Simulation summary

PBE+D3 run on rhombohedral In₂SeS (No. 160) finished: hole mass (harmonic mean over directions) = 0.176 m_e
DFT (PBEsol) run on monoclinic SnCO₄ (No. 3) (remark: doubtful) finished: hole mass (harmonic mean over directions) = 8.619 m_e
DFT (PBEsol) run on trigonal Na₆S₅O (No. 157), +3.6% biaxial strain in the (0001) plane (remark: doubtful) finished: hole mass (harmonic mean over directions) = 2.293 m_e
RPBE run on monoclinic HfZrTi₂O₈ (No. 6), +2% uniaxial strain along [001], other dimensions held (remark: doubtful) finished: hole mass (harmonic mean over directions) = 2.857 m_e
PBE+D3(BJ) run on trigonal Pb₂BrI₃ (No. 156) finished: hole mass (harmonic mean over directions) = 1.093 m_e, shear modulus (Hill average) = 6.49 GPa, Young's modulus (Hill average) = 16.87 GPa, elastic constant C11 = 25.27 GPa, elastic constant C12 = 10.89 GPa
DFT (PBEsol) run on cubic CsLiTa₂O₆ (No. 225) (remark: doubtful) finished: hole mass (harmonic mean over directions) = 1.512 m_e
DFT (PBE) run on tetragonal Hf₃GeO₈ (No. 115), at 12 GPa finished: hole mass (harmonic mean over directions) = 1.265 m_e
PW91 run on Ba3O2Se (I4/mmm) (remark: doubtful) finished: hole mass (harmonic mean over directions) = 0.941 m_e
DFT (PBE) run on beta-GaAlO3 (C2/m), +2.4% biaxial strain in the (010) plane finished: hole mass (harmonic mean over directions) = 4.870 m_e, energy relative to the unstrained cell = 13.41 meV/atom, mean in-plane stress, positive in tension = 8.780 GPa
PBE+D3(BJ) run on Hf2TiSnS8 (Cm), +1.5% biaxial strain in the (100) plane (remark: doubtful: the gap is so narrow that the bands may be inverted) finished: hole mass (harmonic mean over directions) = 0.655 m_e
GFN1-xTB (tight binding) run on rock-salt AgBr, -0.5% biaxial strain in the (111) plane (remark: doubtful) finished: hole mass (harmonic mean over directions) = 0.689 m_e; vs lab value: unstrained AgBr (Fm-3m): hole mass 0.79 m_e (single crystal, polaron mass; one of two values from band anisotropy, cyclotron resonance)
rev-vdW-DF2 run on tetragonal CdSn₅O₆ (No. 99) (remark: doubtful: the gap is so narrow that the bands may be inverted) finished: hole mass (harmonic mean over directions) = 1.326 m_e
DFT (r2SCAN) run on Ge4SnSiN8 (R3m), +1% biaxial strain in the (0001) plane finished: hole mass (harmonic mean over directions) = 0.754 m_e, energy relative to the unstrained cell = 3.761 meV/atom, mean in-plane stress, positive in tension = 5.815 GPa
GLLB-SC run on Cs2NaYCl6 (Fm-3m), at 1.5 GPa (remark: doubtful) finished: hole mass (harmonic mean over directions) = 1.956 m_e
PBE+D3(BJ) run on trigonal W₃MoS₂Se₆ (No. 156), +1.6% biaxial strain in the (0001) plane (remark: doubtful: the gap is so narrow that the bands may be inverted) finished: hole mass (harmonic mean over directions) = 0.969 m_e
DFT (PBE) run on orthorhombic Ta₃N₅ (No. 63), +1.6% biaxial strain in the (001) plane (remark: doubtful) finished: hole mass (harmonic mean over directions) = 0.484 m_e, energy relative to the unstrained cell = 9.718 meV/atom